Calculated properties

Calculations on a (11-20) slab of BeZnO2 (P3m1, trigonal) (slab thickness = 8.9 Å) with PBE yield a surface energy σ of 0.4 J/m^2. With PBEsol, we obtain for a (110) slab of MoGeSi (I4mm, tetragonal) (slab thickness = 11.6 Å) a density of states N(E) averaged over approximately E_F ± 0.2 eV of 0.584 states/eV per atom. With PBEsol, we obtain for Pb2LaNbS2O4 (Pmm2, orthorhombic) a volume of 21 Å3/atom. Calculations on a (11-20) slab of CrMoCN (P3m1, trigonal) (slab thickness = 7.0 Å) with PBE (remark: doubtful) yield a density of states N(E) averaged over approximately E_F ± 0.2 eV of 0.556 states/eV per atom. With PET-OMat-S (machine-learned potential), we obtain for gallium substituting for germanium (site 2 of 5) in ordered Ge2.5Si2.5C (Pm, monoclinic) (1/20 substitution) a substitution energy of 0.4 eV. Calculations on Sc5InN6 (C2/m, monoclinic) with PET-MAD-S 1.6 (machine-learned potential) (remark: without LO-TO splitting) yield an ω_max(Γ) of 628 cm^-1. With r2SCAN, we obtain for the neutral sulfur vacancy (6-fold site) in V3S4 (P6_3/m, hexagonal) (28 atoms/cell) a density of states N(E) averaged over approximately E_F ± 0.4 eV of 0.536 states/eV per atom. With revPBE+D3(BJ), we obtain for the (100) surface of In3PAsSb (Imm2) (10.9 Å film) an E_vac − E_CBM of 3.9 eV.